First-principles data

At the HSE06 level, Mg on Si's site next to interstitial Li in alpha-quartz SiO2 (P3221) (charge +1, spin 1, about C2 symmetry, nucleus: Si with 4 O at 1.60 to 1.63 Å, 3.69 Å from the atom with the most spin, mean of 2 alike) (remark: the ground state is unsure; the isotropic part lacks core polarization) shows an eigenvalue of A(²⁹Si) closest to zero of 1.16 MHz, a median-magnitude eigenvalue of A(²⁹Si) of 1.73 MHz and a ²⁹Si HF tensor principal value Aii (largest in magnitude) of 1.81 MHz.
At the HSE06 level, a Ga_Si-Se_Si pair in Si (charge 0, spin 1/2, about C3v symmetry, nucleus: Si with 4 Si at 2.36 Å, 4.49 Å from the atom with the most spin, mean of 3 alike) (remark: probably depends on the cell's size; the isotropic part lacks core polarization) shows an eigenvalue of A(²⁹Si) closest to zero of -10.0 MHz, a median-magnitude eigenvalue of A(²⁹Si) of -10.2 MHz and a ²⁹Si HF tensor principal value Aii (largest in magnitude) of -10.3 MHz.